Simulation summary

r2SCAN+rVV10//rev-vdW-DF2 predicts that the reaction CoCp(CO)2(g) + 2 SiH3CH3(g) → CoSi2(s) + C2H4(g) + 5/2 C2H2(g) + 2 CO(g) + 4 H2(g) (remark: this method missed its lab check, putting depositions too far uphill) has an electronic energy change of the reaction, ΔE of 7.67 eV, a Gibbs free energy of reaction at 200 °C and 1 bar partial pressure of each gas of 2.93 eV, a Gibbs free energy of reaction at 300 °C and 1 bar partial pressure of each gas of 2.07 eV and a Gibbs free energy of reaction at 400 °C and 1 bar partial pressure of each gas of 1.21 eV.
RPBE//rev-vdW-DF2 predicts that the overall reaction Mo(CO)6(g) + (2/3) Si3H8(g) = MoSi2(s) + 6 CO(g) + (8/3) H2(g) (remark: this method missed its lab check, putting depositions too far uphill) has an electronic energy change of the reaction, ΔE of 3.01 eV, a Gibbs free energy of reaction at 200 °C and 1 bar partial pressure of each gas of -1.66 eV, a Gibbs free energy of reaction at 300 °C and 1 bar partial pressure of each gas of -2.55 eV and a Gibbs free energy of reaction at 400 °C and 1 bar partial pressure of each gas of -3.42 eV.
optB88-vdW//rev-vdW-DF2 predicts that the reaction Ir(Me-amd)(CO)2(g) → Ir(s) + CH3NC(CH3)NCH2(g) + 2 CO(g) + 1/2 H2(g) (Me-amd: N,N'-dimethylacetamidinate) (remark: this method missed its lab check, putting depositions too far uphill) has an electronic energy change of the reaction, ΔE of 2.55 eV, a Gibbs free energy of reaction at 200 °C and 1 bar partial pressure of each gas of 0.63 eV, a Gibbs free energy of reaction at 300 °C and 1 bar partial pressure of each gas of 0.29 eV and a Gibbs free energy of reaction at 400 °C and 1 bar partial pressure of each gas of -0.05 eV.
RPBE//rev-vdW-DF2 predicts that the reaction 3/2 TiSi2(s) + Si2Cl6(g) → 5 Si(s) + 3/2 TiCl4(g) (remark: this method missed its lab check, putting depositions too far uphill) has an electronic energy change of the reaction, ΔE of -0.65 eV, a Gibbs free energy of reaction at 200 °C and 1 bar partial pressure of each gas of -1.03 eV, a Gibbs free energy of reaction at 300 °C and 1 bar partial pressure of each gas of -1.10 eV and a Gibbs free energy of reaction at 400 °C and 1 bar partial pressure of each gas of -1.17 eV.
rev-vdW-DF2 gives the reaction MoH2(EtCp)2(g) + 14 H2O(g) → Mo(s) + 14 CO(g) + 24 H2(g) (remark: this method missed its lab check, putting depositions too far uphill) an electronic energy change of the reaction, ΔE of 24.55 eV, a Gibbs free energy of reaction at 200 °C and 1 bar partial pressure of each gas of 5.03 eV, a Gibbs free energy of reaction at 300 °C and 1 bar partial pressure of each gas of 2.00 eV and a Gibbs free energy of reaction at 400 °C and 1 bar partial pressure of each gas of -1.07 eV.
r2SCAN+rVV10//rev-vdW-DF2 predicts that the reaction Pt(CH3)2(cod)(g) + 1/3 Si3H8(g) → PtSi(s) + 5 C2H2(g) + 16/3 H2(g) (cod: 1,5-cyclooctadiene) (remark: this method missed its lab check, putting depositions too far uphill) has an electronic energy change of the reaction, ΔE of 11.90 eV, a Gibbs free energy of reaction at 200 °C and 1 bar partial pressure of each gas of 4.39 eV, a Gibbs free energy of reaction at 300 °C and 1 bar partial pressure of each gas of 3.10 eV and a Gibbs free energy of reaction at 400 °C and 1 bar partial pressure of each gas of 1.79 eV.
RPBE//rev-vdW-DF2 gives the reaction RuH2(PF3)4(g) + 1/8 chd(g) → Ru(s) + 4 PF3(g) + 3/4 CH4(g) (chd: 1,3-cyclohexadiene) (remark: this method missed its lab check, putting depositions too far uphill) an electronic energy change of the reaction, ΔE of 0.76 eV, a Gibbs free energy of reaction at 200 °C and 1 bar partial pressure of each gas of -2.09 eV, a Gibbs free energy of reaction at 300 °C and 1 bar partial pressure of each gas of -2.65 eV and a Gibbs free energy of reaction at 400 °C and 1 bar partial pressure of each gas of -3.19 eV.
r2SCAN+rVV10//rev-vdW-DF2 gives the reaction 12 IrSi(s) + Si3H8(g) → 3 Ir4Si5(s) + 4 H2(g) (remark: not checked against measurements) an electronic energy change of the reaction, ΔE of -2.46 eV, a Gibbs free energy of reaction at 200 °C and 1 bar partial pressure of each gas of -3.59 eV, a Gibbs free energy of reaction at 300 °C and 1 bar partial pressure of each gas of -3.80 eV and a Gibbs free energy of reaction at 400 °C and 1 bar partial pressure of each gas of -4.01 eV.
optB88-vdW//rev-vdW-DF2 gives the reaction 3 Ir(acac)(CO)2(g) + SiHCl3(g) + H2(g) → Ir3Si(s) + 3 CH3C(O)CHCCH2(g) + 3/2 CO2(g) + 9/2 CO(g) + 3 HCl(g) + 3/2 H2O(g) (acac: acetylacetonate) (remark: this method missed its lab check, putting depositions too far uphill) an electronic energy change of the reaction, ΔE of 9.20 eV, a Gibbs free energy of reaction at 200 °C and 1 bar partial pressure of each gas of 2.21 eV, a Gibbs free energy of reaction at 300 °C and 1 bar partial pressure of each gas of 0.89 eV and a Gibbs free energy of reaction at 400 °C and 1 bar partial pressure of each gas of -0.43 eV.
r2SCAN+rVV10//rev-vdW-DF2 gives the reaction 1.321 NbSi2(s) + NbI5(g) → 0.4643 Nb5Si3(s) + 5/4 SiI4(g) (remark: this method missed its lab check, putting depositions too far uphill) an electronic energy change of the reaction, ΔE of -0.27 eV, a Gibbs free energy of reaction at 200 °C and 1 bar partial pressure of each gas of -0.43 eV, a Gibbs free energy of reaction at 300 °C and 1 bar partial pressure of each gas of -0.46 eV and a Gibbs free energy of reaction at 400 °C and 1 bar partial pressure of each gas of -0.50 eV.
r2SCAN+rVV10//rev-vdW-DF2 predicts that the reaction Ni(tmeda)Cl2(g) + Si3H8(g) → NiSi2(s) + tmeda(g) + SiCl2(g) + 4 H2(g) (tmeda: tetramethylethylenediamine) (remark: this method missed its lab check, putting depositions too far uphill) has an electronic energy change of the reaction, ΔE of -0.12 eV, a Gibbs free energy of reaction at 200 °C and 1 bar partial pressure of each gas of -2.73 eV, a Gibbs free energy of reaction at 300 °C and 1 bar partial pressure of each gas of -3.20 eV and a Gibbs free energy of reaction at 400 °C and 1 bar partial pressure of each gas of -3.68 eV.
optB88-vdW//rev-vdW-DF2 predicts that the reaction [Al(N(CH3)2)3]2(g) + Cu(P(CH3)3)Cp(g) → CuAl(s) + AlCp(g) + P(CH3)3(g) + 6 CH3NCH2(g) + 3 H2(g) (remark: this method missed its lab check, putting depositions too far uphill) has an electronic energy change of the reaction, ΔE of 10.85 eV, a Gibbs free energy of reaction at 200 °C and 1 bar partial pressure of each gas of 3.03 eV, a Gibbs free energy of reaction at 300 °C and 1 bar partial pressure of each gas of 1.66 eV and a Gibbs free energy of reaction at 400 °C and 1 bar partial pressure of each gas of 0.28 eV.